Calculated properties

TaTiCN (P31m); hybrid DFT (HSE06) (remark: doubtful: it includes the strain energy of another functional's geometry); formation energy: -0.77 eV/atom
Sn<sub>3</sub>SSe<sub>2</sub> (C2/c); hybrid DFT (HSE06); formation energy: -0.37 eV/atom
Al<sub>2</sub>GaZnLa (Imm2); DFT (r2SCAN); formation energy: -0.50 eV/atom
AlScMnS<sub>2</sub>Se<sub>2</sub> (P1); PET-OMat-S (machine-learned potential); formation energy: -1.05 eV/atom
AlCuTa (Imma); GAM; formation energy: -0.26 eV/atom
InAsO<sub>4</sub> (indium(III) arsenate) (I4<sub>1</sub>/a); WC; formation energy: -1.30 eV/atom [observed: InAsO4 (phase not stated): formation enthalpy = -233.8 kcal/mol (298 K)]
AgZnBaGe<sub>2</sub> (I-4m2); DFT (r2SCAN); formation energy: -0.40 eV/atom
ordered NaCd<sub>0.5</sub>Zn<sub>1.5</sub>Al<sub>0.5</sub>Ga<sub>0.5</sub>S<sub>4</sub> (P1); MACE-MPA-0 (machine-learned potential); formation energy: -0.92 eV/atom